With PBEsol, we obtain for NaScPb2O6 [R3] (+1% biaxial strain in the (10-10) plane, other dimensions held) a calculated smallest valence-to-conduction band gap at the same k-point of 1.028 eV.
With HISS, we obtain for Cd1 Hg2 Mg1 S4 [#8] a calculated smallest valence-to-conduction band gap at the same k-point of 1.870 eV.